{"compound": "rhombohedral MgS2", "space_group": "R-3m", "system": "(11-20) facet, t_film = 7.9 Å", "method": "DFT (LDA)", "remark": "doubtful: it includes the strain energy of another functional's geometry", "surface energy [J/m²]": 0.79}
{"compound": "rhombohedral Ba2NiP", "space_group": "R3m", "system": "(11-20) facet, t_film = 4.1 Å", "method": "mBEEF", "remark": "doubtful: it includes the strain energy of another functional's geometry", "surface energy [J/m²]": 0.41}
{"compound": "orthorhombic Al5GaNi6", "space_group": "Cmmm", "method": "DFT-PBEsol", "remark": "without LO-TO splitting", "highest zone-center phonon [cm⁻¹]": 371}
{"compound": "CaMg8Cu4", "space_group": "C2/m", "method": "TM", "density of states within about 0.4 eV of the Fermi level [states/eV per atom]": 0.442}
{"compound": "tetragonal Hf4Rh3Ru", "space_group": "I4/mmm", "system": "(100) facet, t_film = 9.0 Å", "method": "DFT (LDA)", "calculated band gap [eV]": 0.00}
{"compound": "La3Cu4P4O2", "space_group": "I4/mmm", "method": "DFT-HSE06", "remark": "doubtful", "density of states within about 0.4 eV of the Fermi level [states/eV per atom]": 0.198}
{"compound": "As2BaNiTi", "system": "(100) slab, thickness ≈ 12 Å, Ta substituted for the outermost Ti", "method": "DFT-HSE06", "remark": "doubtful", "work function [eV]": 3.26}
{"compound": "orthorhombic O4Pb3", "space_group": "Pbam", "system": "substitutional Cu on the Pb site (Cu_Pb) (site 2 of 2), 1/12 substitution", "method": "DFT-r2SCAN", "substitution energy [eV]": 1.67}
{"compound": "tetragonal Pt6SnZr", "space_group": "P4/mmm", "system": "substitutional Hf on the Zr site (Hf_Zr), 1/4 substitution", "method": "AM05", "remark": "doubtful: it includes the strain energy of another functional's geometry", "substitution energy [eV]": -0.25}
{"compound": "tetragonal IrNi4Sc5", "space_group": "P4/mmm", "method": "MACE-MPA-0 (machine-learned potential)", "elastic constant C44 [GPa]": 43.83, "Poisson's ratio (Hill average)": 0.319, "longitudinal speed of sound in a polycrystal [km/s]": 5.225, "transverse speed of sound in a polycrystal [km/s]": 2.696, "elastic Debye temperature [K]": 355.2}
{"compound": "MgVO2", "space_group": "C2/m", "method": "optPBE-vdW", "largest spin moment on one atom [μB]": 2.295}
{"compound": "tetragonal CoFe4Sb4", "space_group": "I4/m", "method": "DFT-PBEsol", "magnetic moment [μB per atom]": 0.89}
{"compound": "Ga2Mg6Mn", "system": "(10-10) slab, ~14 Å thick, indexed on the ordered crystal's axes, outermost Ga replaced by Al", "method": "DFT-r2SCAN", "density of states within about 0.2 eV of the Fermi level [states/eV per atom]": 0.488, "spin polarisation near the Fermi level [%]": -25.39, "largest spin moment on one atom [μB]": 3.894}
{"compound": "tetragonal Al5Fe3", "space_group": "P4/mmm", "system": "(110) facet, t_film = 4.1 Å", "method": "DFT-PBEsol", "work function [eV]": 4.51}
{"compound": "tetragonal Br2Cl4Cs2Sn", "space_group": "I4/mmm", "method": "PET-MAD-S 1.6 (machine-learned potential)", "elastic constant C44 [GPa]": 8.22, "Poisson's ratio (Hill average)": 0.273, "longitudinal speed of sound in a polycrystal [km/s]": 2.285, "transverse speed of sound in a polycrystal [km/s]": 1.276, "elastic Debye temperature [K]": 131.3}
{"compound": "rhombohedral AgF6Ru", "space_group": "R-3", "system": "neutral missing Ru atom (v_Ru), calculated in a cell of 32 atoms", "method": "DFT-PBEsol", "net spin moment of the cell [μB]": 8, "largest spin moment on one atom [μB]": 1.915}
{"compound": "hexagonal Al3Ir2NiY3", "space_group": "P-62m", "method": "DFT-PBEsol", "elastic constant C33 [GPa]": 158.7, "elastic constant C44 [GPa]": 63.29, "Poisson's ratio (Hill average)": 0.345, "longitudinal speed of sound in a polycrystal [km/s]": 4.713, "transverse speed of sound in a polycrystal [km/s]": 2.295, "elastic Debye temperature [K]": 291.6}
{"compound": "monoclinic ordered In0.2Ga0.2Al0.6Sb", "space_group": "Cm", "system": "substitutional Sn on the Sb site (Sn_Sb) (next to 3 Al and 1 In), dopant: Sn, 20%", "method": "rSCAN", "calculated widest gap near the Fermi level [eV]": 0.363, "calculated gap between filled and empty levels [eV]": 0.000}
{"compound": "monoclinic SScSe", "space_group": "C2/m", "system": "(001) facet, t_film = 15.1 Å", "method": "DFT-HSE06", "surface energy [J/m²]": 0.32}
{"compound": "orthorhombic ordered Mg0.2Zn0.8Se0.8Te0.2", "space_group": "Imm2", "method": "DFT-PBEsol", "transverse speed of sound in a polycrystal [km/s]": 2.184, "elastic Debye temperature [K]": 251.7}
{"compound": "monoclinic S5Sc6", "space_group": "C2/m", "method": "HSEsol+SOC", "calculated band gap [eV]": 0.00}
{"compound": "Ni5As2", "space_group": "C2/c", "system": "neutral Ni vacancy (13-fold site), 28-atom cell, Ni-rich", "method": "r²SCAN+rVV10", "formation energy [eV]": 0.33}
{"compound": "cubic Cu4RhSc", "space_group": "F-43m", "system": "neutral Sc on the Rh site (Sc_Rh), calculated in a cell of 24 atoms", "method": "DFT-r2SCAN", "density of states within about 0.4 eV of the Fermi level [states/eV per atom]": 0.597}
{"compound": "rhombohedral BaInPt2", "space_group": "R-3m", "method": "MVS", "density of states within about 0.2 eV of the Fermi level [states/eV per atom]": 0.420, "mean Fermi velocity [10⁵ m/s]": 5.714}